First-principles data

aqueous-phase reaction in which ClO⁻ oxidizes the Ge-Ge bond of the germanium model cluster Ge(GeH₃)₃-GeH₃, oxidation in a single elementary step, 1 molar etchant, 3 more waters included explicitly | r2SCAN-D4/SMD//B3LYP-D4 (remark: this method missed its lab check; only the oxidant's O transfer was searched, and its Cl transfer may be much faster; ωB97M-V's barriers for Ge and SiGe are far above those from measured etch rates) | Gibbs energy barrier at 25 °C (largest rise from the reactants or any minimum reached first) 76.8 kJ/mol | log10 of the Eyring rate per bond in s⁻¹ (25 °C, 1 mol/L of etchant) -0.7
bixbyite Y2O3, Mn on Y's site, on the Y site with 6 O neighbours at a mean 2.28 Å, net spin 4 μB at charge 0 and 5 μB at charge -1 | HISS (remark: this method missed its lab check) | transition level above valence band (0/-1) 3.04 eV | transition level below conduction band (0/-1) 3.38 eV